Calculated properties

Compound & Space group & Case & Functional & Remark & Result \\
\hline
Sr2Ge3O8 & #12 & point defect O_i & r2SCAN with HSE06 band edges & - & unpaired electrons (charge +2) 0.00; unpaired electrons (charge +1) 1; unpaired electrons (charge 0) 0.00; unpaired electrons (charge -2) 0.00 \\
MnPdTeO6 & #163 & (0001) surface plane, top layer a half-occupied layer of Mn, then 3 O, from the bulk band edges & HSE06 hybrid DFT & - & electron affinity 4.64 eV \\
Sr2In2O5 & C2/m & (100) surface, ending in O over SrO & r2SCAN meta-GGA & - & filled surface states above valence top 0.16 eV; empty surface states below conduction bottom 0.13 eV; tensile surface stress averaged over directions 2.2 N/m \\
Hg2ZnS3 & #156 & point defect V_Hg^0, 1b site (1/3, 2/3, 0.35), Hg-rich conditions & r2SCAN meta-GGA & - & formation energy 1.86 eV \\
BaMo3O10 & P21/c & N on O's site, site 4e at 0.37 0.12 0.11 & r2SCAN with HSE06 band edges & - & unpaired electrons (charge +3) 0.00; unpaired electrons (charge +2) 1; unpaired electrons (charge +1) 0.00; unpaired electrons (charge -1) 0.00 \\
ZrRhSb & #216 & point defect Te_Sb, in the growth environment that most promotes this defect & r2SCAN with HSE06 band edges & further charges may be stable & formation energy with Fermi level in mid gap -0.17 eV \\
Cu0.25Ag0.75GaTe2 & I-42d & random alloy & r2SCAN+rVV10 & - & volume 29.3 Å³/atom \\
Rb2AgAs3Se6 & #14 & point defect V_Se, at (0.25, 0.58, 0.96) on a 4e lattice site & r2SCAN+rVV10 with HSE06 band edges & further charges may be stable & emission width at 300 K (electron capture at charge +2) 0.38 eV \\